Calculated properties

Ag1 As1 Cu2 S4 [C2] by r²SCAN -> crystal density 4.662 g/cc, average nearest-neighbor distance ⟨d$_{NN}$⟩ 2.291 angstrom, mean nearest-neighbour (NN) distance of copper for a coordination number of 4 2.300 angstrom, mean nearest-neighbour (NN) distance of silver for a coordination number of 4 2.496 angstrom
Ag1 Al1 O8 S2 [C2/m] by HSE06 -> crystal density 3.517 g/cc, average nearest-neighbor distance ⟨d$_{NN}$⟩ 1.556 angstrom, unit-cell edge length a 8.045 angstrom, unit cell dimension b 5.019 angstrom, c-axis lattice parameter 7.662 angstrom, cell angle beta (conventional cell) 86.23 degrees
Al2 As4 Sr3 [C2/c] by HSE06 -> crystal density 4.220 g/cc, average nearest-neighbor distance ⟨d$_{NN}$⟩ 2.678 angstrom, unit-cell edge length a 13.55 angstrom, unit cell dimension b 10.47 angstrom, c-axis lattice parameter 6.837 angstrom, cell angle beta (conventional cell) 90.56 degrees [experiment: density = 4.259 g/cm³ (monoclinic, 200 K, from X-ray cell)]
Pd3Au3Ag3In5Sn [R3] by r²SCAN -> crystal density 10.66 g/cc, average nearest-neighbor distance ⟨d$_{NN}$⟩ 2.733 angstrom, mean nearest-neighbour (NN) distance of tin for a coordination number of 6 2.901 angstrom, mean nearest-neighbour (NN) distance of indium for a coordination number of 6 2.798 angstrom
As1 Cu2 Sb1 Sr2 [Imma] by r²SCAN -> crystal density 5.775 g/cc, average nearest-neighbor distance ⟨d$_{NN}$⟩ 2.807 angstrom, unit-cell edge length a 6.343 angstrom, unit cell dimension b 6.363 angstrom, c-axis lattice parameter 14.22 angstrom, mean nearest-neighbour (NN) distance of arsenic for a coordination number of 4 2.576 angstrom
Mo4CoGaSe5S3 [Cm] by r²SCAN -> crystal density 6.179 g/cc, average nearest-neighbor distance ⟨d$_{NN}$⟩ 2.294 angstrom, unit-cell edge length a 12.48 angstrom, unit cell dimension b 7.213 angstrom, c-axis lattice parameter 7.416 angstrom, cell angle beta (conventional cell) 126.1 degrees
Al3 Co2 Cu4 Ti1 [Amm2] by r²SCAN -> crystal density 6.797 g/cc, average nearest-neighbor distance ⟨d$_{NN}$⟩ 2.493 angstrom, unit-cell edge length a 4.181 angstrom, unit cell dimension b 4.185 angstrom, c-axis lattice parameter 13.98 angstrom, mean nearest-neighbour (NN) distance of titanium for a coordination number of 14 2.692 angstrom
Cd8 Mg2 S6 Se1 Te3 [Pm] by HSE06 -> crystal density 4.713 g/cc, average nearest-neighbor distance ⟨d$_{NN}$⟩ 2.591 angstrom, unit-cell edge length a 7.445 angstrom, unit cell dimension b 4.302 angstrom, c-axis lattice parameter 17.80 angstrom, cell angle beta (conventional cell) 97.98 degrees
Ca2AgC [Cmcm] by r²SCAN -> crystal density 3.801 g/cc, average nearest-neighbor distance ⟨d$_{NN}$⟩ 2.613 angstrom, unit-cell edge length a 3.518 angstrom, unit cell dimension b 19.69 angstrom, c-axis lattice parameter 5.045 angstrom, mean nearest-neighbour (NN) distance of carbon for a coordination number of 6 2.559 angstrom
CsRb3Ge2Cl6Br2 [Amm2] by HSE06 -> crystal density 3.143 g/cc, average nearest-neighbor distance ⟨d$_{NN}$⟩ 2.886 angstrom, unit-cell edge length a 7.457 angstrom, unit cell dimension b 7.457 angstrom, c-axis lattice parameter 17.23 angstrom, mean nearest-neighbour (NN) distance of cesium for a coordination number of 9 3.707 angstrom
EuCuAuGe2 [F222] by GGA-PBEsol -> crystal density 9.961 g/cc, average nearest-neighbor distance ⟨d$_{NN}$⟩ 2.634 angstrom, mean nearest-neighbour (NN) distance of copper for a coordination number of 4 2.524 angstrom, mean nearest-neighbour (NN) distance of gold for a coordination number of 4 2.524 angstrom
Al1 Ga4 In1 P4 Sb2 [Cm] by r²SCAN -> crystal density 4.554 g/cc, average nearest-neighbor distance ⟨d$_{NN}$⟩ 2.427 angstrom, unit-cell edge length a 21.13 angstrom, unit cell dimension b 4.076 angstrom, c-axis lattice parameter 7.071 angstrom, cell angle beta (conventional cell) 109.4 degrees
Cd1 S2 Sn2 Te1 [Cmcm] by r²SCAN -> crystal density 5.611 g/cc, average nearest-neighbor distance ⟨d$_{NN}$⟩ 2.647 angstrom, unit-cell edge length a 6.078 angstrom, unit cell dimension b 17.40 angstrom, c-axis lattice parameter 6.063 angstrom, mean nearest-neighbour (NN) distance of sulfur for a coordination number of 6 2.957 angstrom
Ni1 Pd1 Pt2 Sn2 [Pm] by r²SCAN -> crystal density 13.08 g/cc, average nearest-neighbor distance ⟨d$_{NN}$⟩ 2.621 angstrom, mean nearest-neighbour (NN) distance of palladium for a coordination number of 11 2.894 angstrom, mean nearest-neighbour (NN) distance of nickel for a coordination number of 11 2.852 angstrom
Ag4CdHgBr8 [Amm2] by HSE06 -> crystal density 4.787 g/cc, average nearest-neighbor distance ⟨d$_{NN}$⟩ 2.665 angstrom, unit-cell edge length a 8.897 angstrom, unit cell dimension b 8.890 angstrom, c-axis lattice parameter 12.14 angstrom, mean nearest-neighbour (NN) distance of mercury for a coordination number of 4 2.656 angstrom
Fe8 Hf5 In2 Zr1 [C2/m] by r²SCAN -> crystal density 11.45 g/cc, average nearest-neighbor distance ⟨d$_{NN}$⟩ 2.648 angstrom, unit-cell edge length a 14.58 angstrom, unit cell dimension b 4.399 angstrom, c-axis lattice parameter 7.623 angstrom, cell angle beta (conventional cell) 100.0 degrees
InGaAs2 [P4/mmm] by r²SCAN -> crystal density 6.578 g/cc, average nearest-neighbor distance ⟨d$_{NN}$⟩ 2.759 angstrom, mean nearest-neighbour (NN) distance of indium for a coordination number of 6 2.763 angstrom, mean nearest-neighbour (NN) distance of gallium for a coordination number of 6 2.763 angstrom
Pd3PtNi4Sn8 [I4mm] by r²SCAN -> crystal density 9.789 g/cc, average nearest-neighbor distance ⟨d$_{NN}$⟩ 2.641 angstrom, unit-cell edge length a 7.322 angstrom, c-axis lattice parameter 10.75 angstrom, mean nearest-neighbour (NN) distance of palladium for a coordination number of 10 2.890 angstrom, mean nearest-neighbour (NN) distance of platinum for a coordination number of 10 2.895 angstrom
Cu1 Ni7 Pt1 [Fmm2] by r²SCAN -> crystal density 10.96 g/cc, average nearest-neighbor distance ⟨d$_{NN}$⟩ 2.446 angstrom, unit-cell edge length a 3.560 angstrom, unit cell dimension b 10.71 angstrom, c-axis lattice parameter 10.64 angstrom, mean nearest-neighbour (NN) distance of nickel for a coordination number of 12 2.509 angstrom
B3 Ga1 N4 [P$\bar{4}$3m] by HSE06 -> crystal density 4.631 g/cc, average nearest-neighbor distance ⟨d$_{NN}$⟩ 1.644 angstrom, unit-cell edge length a 3.842 angstrom, mean nearest-neighbour (NN) distance of gallium for a coordination number of 4 1.812 angstrom, mean nearest-neighbour (NN) distance of boron for a coordination number of 4 1.620 angstrom
As2 Be2 Sb2 Si1 Sn1 [P1] by r²SCAN -> crystal density 4.957 g/cc, average nearest-neighbor distance ⟨d$_{NN}$⟩ 2.375 angstrom, unit-cell edge length a 5.719 angstrom, unit cell dimension b 5.723 angstrom, c-axis lattice parameter 6.979 angstrom, mean nearest-neighbour (NN) distance of arsenic for a coordination number of 4 2.396 angstrom
La4Y2PSb5 [P-1] by r²SCAN -> crystal density 5.903 g/cc, average nearest-neighbor distance ⟨d$_{NN}$⟩ 3.088 angstrom, unit-cell edge length a 7.787 angstrom, unit cell dimension b 7.787 angstrom, c-axis lattice parameter 7.794 angstrom, mean nearest-neighbour (NN) distance of lanthanum for a coordination number of 6 3.210 angstrom
Al8 Au2 Ca1 Cu2 [C2/m] by r²SCAN -> crystal density 6.126 g/cc, average nearest-neighbor distance ⟨d$_{NN}$⟩ 2.650 angstrom, unit-cell edge length a 10.35 angstrom, unit cell dimension b 8.897 angstrom, c-axis lattice parameter 5.284 angstrom, cell angle beta (conventional cell) 120.1 degrees
FeMoCo16 [C2/m] by GGA-PBEsol -> crystal density 9.505 g/cc, average nearest-neighbor distance ⟨d$_{NN}$⟩ 2.423 angstrom, unit-cell edge length a 8.191 angstrom, unit cell dimension b 7.412 angstrom, c-axis lattice parameter 6.959 angstrom, cell angle beta (conventional cell) 115.1 degrees